[r²SCAN+rVV10] Ba2Bi2Se5 [P-3m1]: elastic constant (C11) = 73.7 GPa, elastic constant (C12) = 22.3 GPa, elastic constant (C13) = 25.9 GPa, elastic constant (C33) = 45.5 GPa, elastic constant (C44) = 26.6 GPa, elastic constant (C14) = -13.7 GPa